First-principles data

Formula  System  Functional  Ti-I separation at the saddle point for the dissociating bond [Å]  I-Si separation at the saddle point for the nascent bond [Å]  ν‡ (magnitude of the imaginary frequency, fixed slab) [cm-1]  net Bader charge of the adsorbate at the transition state [e]  ZPE correction to the forward barrier [eV]
reaction TiI4* + Si* → TiI3* + SiI* on Si-terminated C54-TiSi2(111) precovered with 8.8 Si per nm²  A = 1.36 nm²  rev-vdW-DF2  2.83  3.13  31  -0.12  -0.01